Calculated properties

AgInTe2 (space group I-42d), (110) surface, 6.8 Å film | HSE06@PBE | theoretical band gap E_g 1.63 eV; vs measured: bulk AgInTe2 (chalcopyrite, I-42d): band gap = 0.95 eV
indium(III) arsenide (InAs), thin (110)-oriented layer, about 13 Å thick, with Sb for the outermost As | SCAN | theoretical band gap E_g 0.37 eV
Re2Mo2S5Se3 (space group Pm) | PBE+D3(BJ) | theoretical band gap E_g 0.00 eV
molybdenum diselenide (MoSe2), 2D slab | DFT (PBEsol) | theoretical band gap E_g 1.45 eV
cadmium selenide (CdSe), thin (110)-oriented layer, about 9 Å thick | HSE06@PBE | theoretical band gap E_g 2.15 eV
monoclinic hafnium dioxide, (001)-oriented surface, 13.1 Å film | HSE06@PBE | theoretical band gap E_g 5.55 eV; vs measured: bulk HfO2 (monoclinic, P21/c): band gap = 6.0 eV (approximate)
MgHfO3 (space group R3c) | HSE06@PBE | theoretical band gap E_g 6.86 eV
SnPbGe2S4 (space group Pm) | DFT-LDA | theoretical band gap E_g 1.00 eV